Computed values

According to PBEsol, KNaYScTe4 (P2/m, monoclinic) (remark: doubtful) has a static dielectric constant ε_0 of 18.7.

At the r2SCAN level, CsLi2F3 (I4/mmm, tetragonal) shows a static dielectric constant ε_0 of 11.7.

According to PBEsol, Sc4In3N7 (R3m, rhombohedral) has a static dielectric constant ε_0 of 44.3.

According to PBEsol, Rb2PdF2Br2 (Pmm2) has a static dielectric constant ε_0 of 6.1.

At the PBEsol level, yttrium(III) selenide (P21/m, monoclinic) (remark: doubtful) shows a static dielectric constant ε_0 of 14.9.

At the PBEsol level, KCaBN2 (I-4m2, tetragonal) shows a static dielectric constant ε_0 of 13.9.

At the r2SCAN level, LaYMo2N6 (Pm, monoclinic) (+1.2% uniaxial deformation along [001]) shows a static dielectric constant ε_0 of 24.4.

At the PBEsol level, silver lanthanum molybdate (I-4, tetragonal) (biaxially strained by -1.5% in the (001) plane) shows a static dielectric constant ε_0 of 13.9.

At the r2SCAN level, hexagonal lithium peroxide (P63/mmc, hexagonal) (+3% shear, axes [0001] and [11-20]) shows a static dielectric constant ε_0 of 8.7.

According to r2SCAN, LiAgGa2S4 (I-42m) has a static dielectric constant ε_0 of 8.2.

At the PBEsol level, AlSiS3 (P-31m, trigonal) shows a static dielectric constant ε_0 of 11.6.

According to PBEsol, K2Li2SnTe4 (C222, orthorhombic) (remark: doubtful) has a static dielectric constant ε_0 of 12.6.

At the r2SCAN level, Ba2BiSbO6 (R-3, rhombohedral) (biaxially strained by -2% in the (0001) plane) shows a static dielectric constant ε_0 of 30.7.

At the PBEsol level, Ga3AlP2As2 (Fmm2, orthorhombic) (+3.6% shear, axes [010] and [001]) (remark: doubtful) shows a static dielectric constant ε_0 of 13.2.

At the r2SCAN level, Ba2MgO2I2 (I4/mmm, tetragonal) shows a static dielectric constant ε_0 of 8.9.

According to PBEsol, Sr2SnTe3 (C2/m, monoclinic) (remark: doubtful) has a static dielectric constant ε_0 of 24.2.

According to r2SCAN, Be4SO3 (Amm2) (+1% biaxial strain in the (001) plane) has a static dielectric constant ε_0 of 9.2.

At the PBEsol+D3(BJ) level, Ba2BeN2 (I4/mmm, tetragonal) (+1.5% uniaxial deformation along [100]) (remark: doubtful) shows a static dielectric constant ε_0 of 40.3.

At the r2SCAN level, YScIn2N4 (C2/m, monoclinic) (biaxially strained by -2.4% in the (001) plane) shows a static dielectric constant ε_0 of 48.1.

At the r2SCAN level, RbCN (Pmmn, orthorhombic) shows a static dielectric constant ε_0 of 4.5.

According to LDA, RbMgH2F (P4/mmm) has a static dielectric constant ε_0 of 7.9.

According to r2SCAN, BaAgSi2P3 (P21/m, monoclinic) (cell parameters taken from BaCuSi2P3) has a static dielectric constant ε_0 of 14.9.

According to LDA+U, Li2TiN2 (P-3m1, trigonal) (+2.4% uniaxial deformation along [1-100]) has a static dielectric constant ε_0 of 53.4.

At the PBEsol level, barium hafnium sulfide (Cmmm, orthorhombic) (remark: doubtful) shows a static dielectric constant ε_0 of 54.0.

At the PBEsol level, InAl3P4 (P3m1, trigonal) (+2.25% shear, axes [0001] and [1-100]) shows a static dielectric constant ε_0 of 11.2.

At the r2SCAN level, HgSnF6 (R-3) shows a static dielectric constant ε_0 of 7.0.

At the PBEsol level, RaPbSeO6 (P312, trigonal) (cell parameters taken from RaPbTeO6) (remark: doubtful) shows a static dielectric constant ε_0 of 15.4.

At the r2SCAN level, CsMg4PAs2 (P4/mmm, tetragonal) (biaxially strained by +2% in the (100) plane) shows a static dielectric constant ε_0 of 13.4.

According to PBEsol, Mg3ZnSe4 (P-43m, cubic) has a static dielectric constant ε_0 of 8.0.

At the PBEsol level, Ba2CN2Br2 (C2/m, monoclinic) (biaxially strained by -1% in the (001) plane) shows a static dielectric constant ε_0 of 8.1.

At the r2SCAN level, BaMg2O3 (Immm, orthorhombic) (at p = 8 GPa) shows a static dielectric constant ε_0 of 12.7.

According to PBEsol, Cs2LiInCl6 (P-3m1, trigonal) has a static dielectric constant ε_0 of 8.9.